Calculations on the gas-phase DEA channel Co(SiCl3)(CO)2 + e⁻ → Co(CO)2⁻ + SiCl3 with r2SCAN-D4//ωB97X-D3(BJ) (remark: not checked against measurements; a ground state's spin is unsure) yield a thermochemical threshold energy at 0 K of 1.03 eV.
With PBE0-D3(BJ)//ωB97X-D3(BJ), we obtain for the PH2⁺ + PH2⁻ channel in electron-impact dissociation of gas-phase P2H4 (parent molecule: diphosphane) (remark: not checked against measurements) a thermochemical threshold energy at 0 K of 11.26 eV.
Calculations on dissociative electron capture by gaseous SiBrI3 to give SiI3 + Br⁻ with PBE0-D3(BJ)//ωB97X-D3(BJ) (remark: not checked against measurements) yield a thermochemical threshold energy at 0 K of 0.24 eV.
Calculations on the gas-phase dissociative ionization e⁻ + CHFCl2 → CHFCl⁺ + Cl + 2 e⁻ with CCSD(T)//ωB97X-D3(BJ) yield a thermochemical threshold energy at 0 K of 11.82 eV.
Calculations on the gas-phase electron-impact dissociative ionization e + RhCl(CO)2 → Rh(CO)2⁺ + Cl + 2e with ωB97M-V//ωB97X-D3(BJ) (remark: not checked against measurements; a ground state's spin is unsure) yield a thermochemical threshold energy at 0 K of 11.33 eV.
With PBE0-D3(BJ)//ωB97X-D3(BJ), we obtain for the gas-phase ion-pair formation e⁻ + Co(CO)(NO)(SMe2) → Co(NO)(SMe2)⁻ + CO⁺ + e⁻ (remark: not checked against measurements) a thermochemical threshold energy at 0 K of 15.42 eV.
Calculations on the gas-phase dissociative electron attachment e⁻ + Si(SiCl3)Cl2 → Si(SiCl3)Cl⁻ + Cl with B2GP-PLYP-D3(BJ)//ωB97X-D3(BJ) (remark: not checked against measurements) yield a thermochemical threshold energy at 0 K of 1.16 eV.
Calculations on the gas-phase dissociative ionization e⁻ + RhCp(C2Me2) → RhCp⁺ + MeC≡CMe + 2 e⁻ (C2Me2: 2-butyne) with B2GP-PLYP-D3(BJ)//ωB97X-D3(BJ) (remark: not checked against measurements) yield a thermochemical threshold energy at 0 K of 9.40 eV.
Calculations on the gas-phase dissociative electron attachment e⁻ + InCl2(NMe3) → InCl(NMe3)⁻ + Cl with ωB97M-V//ωB97X-D3(BJ) (remark: not checked against measurements) yield a thermochemical threshold energy at 0 K of 2.32 eV.
With ωB97M-V//ωB97X-D3(BJ), we obtain for the gas-phase dissociative ionization e⁻ + TaCl2Br3 → TaClBr3⁺ + Cl + 2 e⁻ (remark: not checked against measurements) a thermochemical threshold energy at 0 K of 10.53 eV.
Calculations on the gas-phase DEA channel CH2SiH3 + e⁻ → SiH3⁻ + CH2 (parent molecule: silylmethyl radical) with B2GP-PLYP-D3(BJ)//ωB97X-D3(BJ) (remark: not checked against measurements) yield a thermochemical threshold energy at 0 K of 2.88 eV.
With r2SCAN-D4//ωB97X-D3(BJ), we obtain for the gas-phase dissociative electron attachment e⁻ + ZrCp(NH2)2 → ZrCp(NH2) + NH2⁻ (remark: not checked against measurements) a thermochemical threshold energy at 0 K of 3.61 eV.
Calculations on gas-phase SH⁺ formation via e⁻ + SiF2(SH) → SiF2 + SH⁺ + 2e⁻ with B2GP-PLYP-D3(BJ)//ωB97X-D3(BJ) (remark: not checked against measurements) yield a thermochemical threshold energy at 0 K of 12.06 eV.
With CCSD(T)//ωB97X-D3(BJ), we obtain for dissociative electron capture by gaseous BI2 to give BI + I⁻ (remark: not checked against measurements) a thermochemical threshold energy at 0 K of -0.96 eV.
With ωB97M-V//ωB97X-D3(BJ), we obtain for the gas-phase dissociative ionization e⁻ + Mo(NtBu)2(NMe2)2 → Mo(NtBu)2(NMe2) + NMe2⁺ + 2 e⁻ (remark: not checked against measurements; a ground state's spin is unsure; the ion is taken intact, though it has a lower isomer) a thermochemical threshold energy at 0 K of 11.92 eV.
With PBE0-D3(BJ)//ωB97X-D3(BJ), we obtain for the gas-phase dissociative electron attachment e⁻ + Hf(SiMe3)(OMe)3 → Hf(SiMe3)(OMe)2⁻ + OCH3 (remark: not checked against measurements) a thermochemical threshold energy at 0 K of 4.95 eV.
With r2SCAN-D4//ωB97X-D3(BJ), we obtain for the gas-phase dissociative electron attachment e⁻ + C6F14 → n-C4F9 + C2F5⁻ (parent molecule: perfluorohexane) (remark: not checked against measurements) a thermochemical threshold energy at 0 K of 1.69 eV.
Calculations on the gas-phase dissociative ionization e⁻ + TaF2 → TaF⁺ + F + 2 e⁻ with r2SCAN-D4//ωB97X-D3(BJ) (remark: not checked against measurements; a ground state's spin is unsure) yield a thermochemical threshold energy at 0 K of 14.29 eV.
Calculations on the gas-phase EI fragmentation pathway Sn(SiCl3)Cl3 + e⁻ → [SnCl3]⁺ + SiCl3 + 2e⁻ with r2SCAN-D4//ωB97X-D3(BJ) (remark: not checked against measurements) yield a thermochemical threshold energy at 0 K of 11.12 eV.
With r2SCAN-D4//ωB97X-D3(BJ), we obtain for the gas-phase dissociative electron attachment e⁻ + Si(CH2SiMe3)F3 → Si(CH2SiMe3)F2 + F⁻ (remark: not checked against measurements) a thermochemical threshold energy at 0 K of 3.58 eV.
Calculations on the gas-phase dissociative ionization e⁻ + SnCl2(py) → SnCl(py)⁺ + Cl + 2 e⁻ (py: pyridine) with ωB97M-V//ωB97X-D3(BJ) (remark: not checked against measurements) yield a thermochemical threshold energy at 0 K of 9.85 eV.
With B2GP-PLYP-D3(BJ)//ωB97X-D3(BJ), we obtain for the OAc⁺ (rearranged structure) + SnCl3⁻ ion-pair channel of electron collisions with SnCl3(OAc) in the gas phase (remark: not checked against measurements) a thermochemical threshold energy at 0 K of 7.08 eV.
Calculations on the gas-phase dissociative ionization e⁻ + BH2Ph → BHPh + H⁺ + 2 e⁻ with PBE0-D3(BJ)//ωB97X-D3(BJ) (remark: not checked against measurements) yield a thermochemical threshold energy at 0 K of 17.96 eV.
With PBE0-D3(BJ)//ωB97X-D3(BJ), we obtain for the gas-phase dissociative electron attachment e⁻ + YH2(OH) → YH2 + OH⁻ (remark: not checked against measurements) a thermochemical threshold energy at 0 K of 3.85 eV.
With CCSD(T)//ωB97X-D3(BJ), we obtain for the gas-phase dissociative ionization e⁻ + SbF → Sb⁺ + F + 2 e⁻ (remark: not checked against measurements; an atom's spin-orbit lowering may be too small) a thermochemical threshold energy at 0 K of 12.78 eV.
With B2GP-PLYP-D3(BJ)//ωB97X-D3(BJ), we obtain for dissociative electron capture by gaseous CHI to give CI + H⁻ (remark: not checked against measurements; a ground state's spin is unsure) a thermochemical threshold energy at 0 K of 2.87 eV.
Calculations on the AlF(NH2)⁺ + NH2⁻ channel in the electron-impact ion-pair dissociation of gas-phase AlF(NH2)2 with ωB97M-V//ωB97X-D3(BJ) (remark: not checked against measurements) yield a thermochemical threshold energy at 0 K of 11.48 eV.
Calculations on the gas-phase dissociative electron attachment e⁻ + PhSH → Ph + SH⁻ (parent molecule: benzenethiol) with ωB97M-V//ωB97X-D3(BJ) (remark: not checked against measurements) yield a thermochemical threshold energy at 0 K of 1.48 eV.
With PBE0-D3(BJ)//ωB97X-D3(BJ), we obtain for the gas-phase ion-pair formation e⁻ + Co(SiH3)(CO)3 → Co(SiH3)(CO)2⁻ + CO⁺ + e⁻ (remark: not checked against measurements; the double hybrid and the other functionals disagree) a thermochemical threshold energy at 0 K of 13.54 eV.
Calculations on the gas-phase dissociative ionization e⁻ + ZnEt(NiPr2) → Zn(NiPr2) + C2H5⁺ + 2 e⁻ with B2GP-PLYP-D3(BJ)//ωB97X-D3(BJ) (remark: not checked against measurements) yield a thermochemical threshold energy at 0 K of 11.05 eV.
With r2SCAN-D4//ωB97X-D3(BJ), we obtain for fragmentation of a free Sn(CF3) molecule into Sn⁺ + CF3⁻ by inelastic electron scattering (remark: not checked against measurements) a thermochemical threshold energy at 0 K of 7.91 eV.
With PBE0-D3(BJ)//ωB97X-D3(BJ), we obtain for the gas-phase DEA reaction P2H4 + e⁻ → PH2PH⁻ + H (parent molecule: diphosphane) (remark: not checked against measurements) a thermochemical threshold energy at 0 K of 1.71 eV.